Formula; Symmetry; Method; Remark; Formation energy per atom [eV per atom]
ScMoO4F; C2/m, no. 12; DFT-PBEsol; -; -2.78
CeNiSi4; Cmcm, no. 63; DFT (LDA); doubtful: it includes the strain energy of another functional's geometry; -0.50
Ta2Nb5Co6; R-3m, no. 166; DFT-HSE06; doubtful: it includes the strain energy of another functional's geometry; 0.12
Sc2Co3Cu2Au2; Fmm2, no. 42; MACE-MPA-0 (machine-learned potential); -; -0.34
Sc2NiIn; P4/mmm, no. 123; DFT-r2SCAN; -; -0.53
V2W2B3C; Cm, no. 8; rMS-RPBEl; doubtful: it includes the strain energy of another functional's geometry; -0.41
Ge4S2SeTe; R3m, no. 160; r2SCAN+SOC; doubtful: it includes the strain energy of another functional's geometry; -0.12
BaSr3IrS6; R-3c, no. 167; DFT-r2SCAN; -; -1.77
Ru2Ni2Cu3; R3m, no. 160; PET-OMat-S (machine-learned potential); -; 0.15
BaTa2Se3S3; Cm, no. 8; PET-MAD-S 1.6 (machine-learned potential); -; -1.22
YCuSTe; R-3m, no. 166; DFT-HSE06; -; -1.36
MoWVSnS8; Cm; DFT-r2SCAN; doubtful: it includes the strain energy of another functional's geometry; -0.69